DFT results

[r2SCAN] Cl6GeInRb (P-1): formation energy = -1.44 eV per atom
[r2SCAN] Sc5C2 (P63/mmc): formation energy = -0.49 eV per atom
[r2SCAN+rVV10] As2Se3Si3 (R-3m): net magnetic moment = 0.00 μB per atom
[r2SCAN] Lu2O4Zn (P63/mmc): formation energy = -2.98 eV per atom
[r2SCAN+U] CoCuInO4 (P4122): computed least direct gap = 0.67 eV
[r2SCAN] Cu2O5PtRu (P1): volume = 11.6 Å³ per atom
[r2SCAN] Cu2MoO5 (P-1): computed least direct gap = 0.76 eV
[HSE06] N2TiZn (I-42d): computed band gap = 2.74 eV
[spin-polarised G0W0@HSE06] FeO2Zn (Amm2): margin from the conduction edge up to the lowest empty d level by G0W0 from HSE06 = 3.20 eV
[r2SCAN] Mo4As3 (C2/m): density = 9.09 g/cm³, energy above competing phases = 144 meV/atom, cohesive energy = 4.61 eV/atom, states at Fermi level = 0.45 per eV per atom
[r2SCAN] K3MoN3 (Cmcm): density = 3.07 g/cm³, energy above competing phases = -37 meV/atom, cohesive energy = 3.75 eV/atom
[the RPA on formation and cohesion (on r2SCAN's orbitals)] C2HfTa (R-3m): formation energy by the RPA = -0.94 eV per atom, cohesive energy by the RPA = 8.10 eV per atom
[r2SCAN+rVV10] BiMo2O7 (P21/m): density = 6.29 g/cm³, energy above competing phases = -2 meV/atom, cohesive energy = 5.43 eV/atom, states at Fermi level = 0.12 per eV per atom
[r2SCAN] IrLuO4 (Pnma): net magnetic moment = 0.00 μB per atom
[r2SCAN+U] rhombohedral FeF3 (R-3c), (01-12) surface: surface energy = 0.72 J/m²
[r2SCAN] Sr7CoRh2 (Cmc21): formation energy = 0.00 eV per atom
[r2SCAN] CrHfSn2 (Cmcm): volume = 21.4 Å³ per atom
[r2SCAN+U] Mg7VO8 (Pmmm): gain of a spin spiral over the lowest collinear order = 0.0 meV per magnetic atom, angle from collinear of the spiral's nearest spins that turn = 0.00 °, twist of the spin spiral = 0 ° per nm
[r2SCAN] Al3Fe2Zn (I4122), (110) face: surface energy = 1.67 J/m²
[r2SCAN] CoCuGaPd5S2 (I-4m2): volume = 14.7 Å³ per atom
[r2SCAN] BCo2Fe2 (C2/m): largest atomic moment = 2.90 μB, magnetisation = 1.97 T, size of the spin polarisation at Fermi level = 41 %, lead of parallel spins over the best other order = 21 meV per magnetic atom [measured: BCo2Fe2 (amorphous): saturation magnetisation = 1.499 T]
[derived from AFQMC on cohesion (with the RPA's size correction)] AgCsMoS4 (I-4): correlation contribution to the cohesive energy = 2.44 eV per atom
[r2SCAN] Y2PtAl (Amm2): shear modulus = 22 GPa, Young's modulus = 60 GPa
[r2SCAN] Ca3TiN3 (Cmcm): shear modulus = 47 GPa, Young's modulus = 119 GPa
[r2SCAN] AsCdK4Sb (R3m): density = 2.65 g/cm³, energy above competing phases = 15 meV/atom, cohesive energy = 1.97 eV/atom
[r2SCAN] BCoNi (Fmmm): bulk modulus = 264 GPa
[r2SCAN+rVV10] YZnAsO (P4/nmm): volume = 17.0 Å³ per atom
[r2SCAN] IrMn2Pd2Y (Pmmm): largest atomic moment = 3.95 μB, magnetisation = 0.03 T, size of the spin polarisation at Fermi level = 3 %, lead of parallel spins over the best other order = -215 meV per magnetic atom
[r2SCAN] CrTe (P63/mmc): formation energy = -0.36 eV per atom
[r2SCAN+rVV10] CoPd7Sb8Y8 (F-43m): bulk modulus = 101 GPa
[r2SCAN+U+rVV10] Ni2O6RuSn (P-1) (remark: the magnetic order is undecided): net magnetic moment = 0.00 μB per atom
[r2SCAN] CoFePt2 (P4/mmm): volume = 13.6 Å³ per atom